Simulation summary

DFT (PBEsol) predicts that NbPt2Al in Fm-3m has a cell volume per atom of 15.7 Å3/atom.
rev-vdW-DF2 predicts that GeI3 in R-3 has a cell volume per atom of 41.8 Å3/atom.
r²SCAN+D3(BJ)-ATM predicts that C5H3BrN2O2 in P1 (at 4 GPa) has a cell volume per atom of 10.0 Å3/atom.
hybrid DFT (HSE06) predicts that Rb2TeCl4Br2 in I4/mmm has a cell volume per atom of 33.6 Å3/atom.